KSr15Ir8Ta8O48 (P1, triclinic) was studied in r²SCAN, where its magnetic moment per atom equals 0.00 Bohr magnetons per atom.
Within r²SCAN, GeSi3 (P-4m2) is found to have an enthalpy of formation of 0.01 eV/atom.